Calculated properties

At the rev-vdW-DF2//r2SCAN+rVV10 level, the reaction HfCp(NMe2)3 → C11H22HfN3* + H* (by C-H scission; HfCp(NMe2)3 = (cyclopentadienyl)tris(dimethylamido)hafnium) at a full inhibitor layer of butanethiol (bound by BuSH → C4H9S* + ½ H2; 6.1 per nm²) on bare W(110) (1.48 nm² cell) (remark: not checked against measurements; from a constrained structure, not a true saddle) shows a transition-state energy (relative to the separated reactants) of 8.51 eV, an activation barrier (from the adsorbed state) of 8.98 eV and a shift of the transition-state energy by the inhibitor (inhibited less uninhibited surface, each at its best site) of 11.18 eV. At the r2SCAN+rVV10 level, the reaction RuCpEt(CO)2 → Ru(C5H5)(CO)2* + Et* (RuCpEt(CO)2 = dicarbonyl(cyclopentadienyl)(ethyl)ruthenium) at a full inhibitor layer of butanethiol (bound by BuSH → C4H9S* + ½ H2; 5.6 per nm²), less one molecule per cell, on clean TiN (100) facet (1.78 nm² supercell) (remark: not checked against measurements; from a constrained structure, not a true saddle; the inhibitors move aside, over an unknown barrier; the reference layer relaxed to a lower form) shows a transition-state energy (relative to the separated reactants) of 3.40 eV and a shift of the transition-state energy by the inhibitor (inhibited less uninhibited surface, each at its best site) of 3.73 eV. At the r2SCAN+rVV10 level, the reaction [C4H9S]* + CoCp2 → C5H5* + [C4H9S]Co(C5H5) (CoCp2 = bis(cyclopentadienyl)cobalt) at a full inhibitor layer of butanethiol (bound by BuSH → C4H9S* + ½ H2; 5.7 per nm²) on bare (0001) face of ruthenium (1.57 nm² supercell) (remark: not checked against measurements; from a constrained structure, not a true saddle) shows a transition-state energy (relative to the separated reactants) of 5.11 eV and an activation barrier (from the adsorbed state) of 5.63 eV. According to rev-vdW-DF2//r2SCAN+rVV10, the reaction [C8H17O3P]H* + Ru(EtCp)2 → [C8H17O3P]Ru(EtCp)* + EtCpH (Ru(EtCp)2 = bis(ethylcyclopentadienyl)ruthenium) at a full inhibitor layer of octylphosphonic acid (bound by OctPO3H2 + OH* → PC8H18O3* + H2O; 4.1 per nm²) on a-SiO₂ slab with 4.1 surface OH per nm² (1.45 nm² supercell) (remark: not checked against measurements; from a constrained structure, not a true saddle; one patch of a glass that a learned potential made; the slab has a lower form) has a transition-state energy (relative to the separated reactants) of 5.24 eV and an activation barrier (from the adsorbed state) of 5.81 eV. According to r2SCAN+rVV10, the reaction Ru(tmm)(CO)3 → Ru(tmm)(CO)2* + CO (Ru(tmm)(CO)3 = tricarbonyl(trimethylenemethane)ruthenium) at a full inhibitor layer of butanethiol (bound by BuSH + OH* → C4H9S* + H2O; 5.8 per nm²) on hydroxylated hexagonal La₂O₃(0001) (10.0 OH/nm²) (1.20 nm² supercell) (remark: not checked against measurements; from a constrained structure, not a true saddle; the slab has a lower form; the surface has many forms, and lower ones may exist) has a transition-state energy (relative to the separated reactants) of 7.72 eV, an activation barrier (from the adsorbed state) of 8.09 eV and a shift of the transition-state energy by the inhibitor (inhibited less uninhibited surface, each at its best site) of 6.92 eV. At the optB88-vdW//r2SCAN+rVV10 level, the reaction [C6H6N]H* + Ru(EtCp)2 → [C6H6N]Ru(EtCp)* + EtCpH (Ru(EtCp)2 = bis(ethylcyclopentadienyl)ruthenium) at a full inhibitor layer of aniline (bound by aniline → aniline*; 3.3 per nm²) on amorphous HfO₂ slab terminated by 6.7 F per nm² (1.19 nm² supercell) (remark: not checked against measurements; a higher saddle may lie on the way; a spectator ligand has slipped on or left its metal; one patch of a glass that a learned potential made; the slab has a lower form) shows a transition-state energy (relative to the separated reactants) of 3.13 eV and an activation barrier (from the adsorbed state) of 4.21 eV. At the rev-vdW-DF2//r2SCAN+rVV10 level, the reaction Ru(EtCp)2 → Ru(EtCp)* + EtCp* (Ru(EtCp)2 = bis(ethylcyclopentadienyl)ruthenium) at a full inhibitor layer of butanethiol (bound by BuSH → C4H9S* + H*; 4.4 per nm²) on bare NiSi(010), in the setting Pnma, whose b is the shortest axis (1.13 nm² cell) (remark: not checked against measurements; a structure isn't fully relaxed; a surface atom is drawn up, over an unknown barrier; from a constrained structure, not a true saddle; other bonds change too; the inhibitors move aside, over an unknown barrier; the slab has a lower form) shows a transition-state energy (relative to the separated reactants) of 5.72 eV, an activation barrier (from the adsorbed state) of 6.43 eV and a shift of the transition-state energy by the inhibitor (inhibited less uninhibited surface, each at its best site) of 7.23 eV. At the rev-vdW-DF2//r2SCAN+rVV10 level, the reaction Ta(NMe2)5 → Ta(NMe2)4* + NMe2* (Ta(NMe2)5 = pentakis(dimethylamido)tantalum) at a full inhibitor layer of aniline (bound by aniline → C6H6N* + ½ H2; 3.9 per nm²) on distorted bare cubic TaN(100) surface (1.54 nm² supercell) (remark: not checked against measurements; a structure isn't fully relaxed; from a constrained structure, not a true saddle; its electronic state is in doubt; the ideal slab's distortion is peculiar to this cell) shows a transition-state energy (relative to the separated reactants) of 6.10 eV, an activation barrier (from the adsorbed state) of 6.70 eV and a shift of the transition-state energy by the inhibitor (inhibited less uninhibited surface, each at its best site) of 8.11 eV. At the r2SCAN+rVV10 level, the reaction O-H* + MoO2Cl2 → O-MoO2Cl* + HCl at a full inhibitor layer of 3-hexyne (bound by hexyne + H* → C6H11*; 2.8 per nm²), less one molecule per cell, on wurtzite-structure (B4) CoO(0001) with 5.7 bridging OH per nm², standing in for the native oxide of cobalt (1.40 nm² supercell) (remark: not checked against measurements) shows a transition-state energy (relative to the separated reactants) of -1.48 eV, an activation barrier (from the adsorbed state) of 0.73 eV and a shift of the transition-state energy by the inhibitor (inhibited less uninhibited surface, each at its best site) of 0.16 eV. At the optB88-vdW//r2SCAN+rVV10 level, the reaction [C2H3O2]* + Ru(chd)(CO)3 → [C2H3O2]Ru(chd)(CO)2* + CO (Ru(chd)(CO)3 = tricarbonyl(1,3-cyclohexadiene)ruthenium) at a full inhibitor layer of acetic acid (bound by AcOH → C2H3O2* + ½ H2; 6.7 per nm²), less one molecule per cell, on bare Cu(111) (1.48 nm² cell) (remark: not checked against measurements; an unconfirmed saddle) shows a transition-state energy (relative to the separated reactants) of 1.23 eV and an activation barrier (from the adsorbed state) of 2.02 eV. At the rev-vdW-DF2//r2SCAN+rVV10 level, the reaction [C4H9O3P]H* + MoO2Cl2 → [C4H9O3P]MoO2Cl* + HCl at a full inhibitor layer of butylphosphonic acid (bound by BuPO3H2 + OH* → PC4H10O3* + H2O; 1.4 per nm²) on amorphous WO3 with 4.1 OH per nm² (a model of tungsten's native oxide) (1.46 nm² cell) (remark: not checked against measurements; one patch of a glass that a learned potential made) shows a transition-state energy (relative to the separated reactants) of -0.04 eV, an activation barrier (from the adsorbed state) of 0.54 eV, a reaction energy (from the separated reactants to the adsorbed products) of -0.28 eV and a reaction energy (from the separated reactants to the separated products) of -0.01 eV. According to HSE06-D3(BJ)//r2SCAN+rVV10, the reaction Ru(tmm)(CO)3 → Ru(tmm)(CO)2* + CO (Ru(tmm)(CO)3 = tricarbonyl(trimethylenemethane)ruthenium) at a full inhibitor layer of 1,2-ethanedithiol (bound by ethanedithiol + NH2* → C2H5S2* + NH3; 3.4 per nm²), less one molecule per cell, on non-crystalline Si₃N₄ with 4.3 surface NH₂ and 4.3 surface NH per square nanometer (1.16 nm² supercell) (remark: not checked against measurements; an unconfirmed saddle; its edge-sharing tetrahedra may be unusually reactive; one patch of a glass that a learned potential made; the reference layer relaxed to a lower form; the slab has a lower form) has a transition-state energy (relative to the separated reactants) of 1.35 eV and a shift of the transition-state energy by the inhibitor (inhibited less uninhibited surface, each at its best site) of 0.50 eV. At the rev-vdW-DF2//r2SCAN+rVV10 level, the reaction Cl* + Hf(NEtMe)4 → NEtMe* + HfCl(NEtMe)3 (Hf(NEtMe)4 = tetrakis(ethylmethylamido)hafnium) on Si(100)-2×1:Cl, with a single Cl on every dimer atom (1.18 nm² supercell) (remark: r2SCAN+rVV10 missed its lab check on barriers; a lower path may exist) shows a transition-state energy (relative to the separated reactants) of 0.64 eV. At the rev-vdW-DF2//r2SCAN+rVV10 level, the reaction O-H* + Zr(NMe2)4 → O-Zr(NMe2)3* + HNMe2 (Zr(NMe2)4 = tetrakis(dimethylamido)zirconium) at a full inhibitor layer of acetylacetone (enol) (bound by Hacac + OH* → C5H7O2* + H2O; 3.0 per nm²) on hydroxylated ZrO₂(1̄11) in the monoclinic phase, with 4.5 bridging OH/nm² (1.33 nm² supercell) (remark: not checked against measurements; the inhibitors move aside, over an unknown barrier) shows a transition-state energy (relative to the separated reactants) of 2.25 eV, an activation barrier (from the adsorbed state) of 2.80 eV, a shift of the transition-state energy by the inhibitor (inhibited less uninhibited surface, each at its best site) of 4.25 eV, a reaction energy (from the separated reactants to the adsorbed products) of 2.24 eV and a reaction energy (from the separated reactants to the separated products) of 1.18 eV. At the rev-vdW-DF2//r2SCAN+rVV10 level, the reaction [C6H6N]* + MoCl5 → Cl* + [C6H6N]MoCl4 at a full inhibitor layer of aniline (bound by aniline + OH* → C6H6N* + H2O; 4.9 per nm²), less one molecule per cell, on hydroxylated w-ZnO(0001) with 5.6 bridging OH nm⁻² (1.44 nm² supercell) (remark: not checked against measurements; from a constrained structure, not a true saddle; the polar slab has an unscreened field; the reference layer relaxed to a lower form) shows a transition-state energy (relative to the separated reactants) of 0.94 eV. At the r2SCAN+rVV10 level, the reaction Ru(tmm)(CO)3 → C7H5O3Ru* + H* (by C-H scission; Ru(tmm)(CO)3 = tricarbonyl(trimethylenemethane)ruthenium) at a full inhibitor layer of trimethoxy(propyl)silane (bound by Si(nPr)(OMe)3 → SiC6H15O3* + ½ H2; 1.4 per nm²) on bare (0001) face of cobalt (1.47 nm² supercell) (remark: not checked against measurements; the inhibitors move aside, over an unknown barrier; the top may be a constrained point on the way into the layer) shows a transition-state energy (relative to the separated reactants) of 0.00 eV and a shift of the transition-state energy by the inhibitor (inhibited less uninhibited surface, each at its best site) of 2.38 eV.